monoclinic Sn2Cu3Ag3 (Pm)
functional: PET-OMAD-S (machine-learned potential)
volume per atom: 16.0 Å³ per atom

monoclinic ordered Sc0.25Al0.75N (Cm)
functional: SevenNet-l3i5 (machine-learned potential)
ΔHf: -1.45 eV atom⁻¹

rutile titanium dioxide, -0.8% [001] uniaxial strain
functional: PBE+D3(BJ)-ATM
hole effective mass mh* harmonically averaged over directions: 3.491 mₑ
strain energy: 0.834 meV/atom
uniaxial stress (tension positive): -3.095 GPa
lab value: unstrained TiO2 (anatase, I41/amd): hole mass = 0.8 m_e (298 K)

orthorhombic ordered Zr0.5Hf0.5Si (Pmmn)
functional: LDA
N(E) within ~0.2 eV of EF: 0.417 states/eV per atom